Simulation summary

Crystal  Case  Theory  Remark  Charge state stable for all Fermi levels in the Si band gap [e]
B on the Si site near the interface of Si3N4 on Si(001)  3.8 angstroms inside the silicon from interface 1  r2SCAN meta-GGA  one site in one model; shallow levels aren't counted  -1
Si dangling bond backed by Si_2O, with added OH, in the interface region of SiO2 on a Si(001) substrate  1.3 angstroms inside the silicon from interface 1  HISS  one site in one model; shallow levels aren't counted; a lower structure may be missing; its depth differs with its charge  0.00